PBEsol predicts that Mg2Y4MnCrB2 (I4/mmm) has a net moment of 0.44 μB per atom.
BEEF-vdW gives the (110) surface of Sc4PtIn3 (P4/mmm) (11.4 Å film) a calculated band gap of 0.00 eV.
TM predicts that Ir_Al (next to 1 N) in Al6C3N2 (No. 166) (1 in 24) (remark: doubtful: it includes the strain energy of another functional's geometry) has a substitution energy of 3.93 eV.
optB88-vdW predicts that yttrium tantalum niobium oxide (Y2TaNbO8) (No. 5) has a volume of 12.5 Å³ per atom.
r²SCAN predicts that a (101) film of Ta3WRu2 (about 9 Å thick ({310} on the underlying cubic axes), with Co for the outermost Ru) (remark: doubtful) has a work function of 4.51 eV.
r²SCAN gives a neutral Ag interstitial in KAgZrF6 (P312) (27-atom cell, from the pure elements) a defect formation energy of 2.09 eV.
r2SCAN+SOC gives a perovskite GdVO3(001) slab (7.9 Å film) (remark: not the ground state) a net moment of 1.79 μB per atom.
MS1 predicts that a (001) film of LaIrGe (about 10 Å thick (on the ordered crystal's own axes)) has a density of states within about 0.2 eV of the Fermi level of 0.589 states/eV per atom.
OFR2 gives the (010) surface of RuSb (Pnma) (9.5 Å film) a density of states within about 0.4 eV of the Fermi level of 1.001 states/eV per atom.
TPSS predicts that Nb_Au⁰ in Ta3Nb2Au intermetallic (No. 123) (24-atom cell) has a density of states within about 0.4 eV of the Fermi level of 0.934 states/eV per atom.
PBEsol predicts that the (100) face of Pt8Al intermetallic (No. 139) (4.1 Å film) has a work function of 5.29 eV.
HSE06 gives Fe substituting for Ni in MoNiAl10 (R-3) (1 in 4) a substitution energy of 1.15 eV.
r2SCAN+rVV10 predicts that Ni substituting for Rh in Mg4IrRhSn2 (P-6m2) (1 in 4) (remark: doubtful) has a substitution energy of 0.72 eV.
optB86b-vdW predicts that a neutral Al vacancy (site 5 of 7) in Ti5Al11 (P4mm) (32-atom cell, Ti-rich) (remark: doubtful: it includes the strain energy of another functional's geometry) has a defect formation energy of 1.83 eV.
PET-OMAD-S+D3(BJ) (machine-learned potential) predicts that GaAl2PSb2 (No. 44) (remark: without LO-TO splitting) has a top optical phonon of 431 cm⁻¹.
PBEsol predicts that the (110) face of FePt4 intermetallic (No. 87) (4.3 Å film) has a net moment of 0.91 μB per atom.